With GGA-PBEsol, we obtain for the (110) surface plane of Ir4Ni5 (I4/mmm) (film thickness 22.0 Å) an electronic density of states near the Fermi level (within about 0.2 eV) of 1.589 states/eV per atom.
Calculations on Lu substituting for Pt (site 2 of 3) in Pt3Al (P4/mbm) (1 in 24) with N12 yield an electronic density of states near the Fermi level (within about 0.4 eV) of 0.451 states/eV per atom.